Calculated properties

Cs₃Mn₂O₄ in Fddd | DFT (r2SCAN) | net magnetic moment 1.00 μB per atom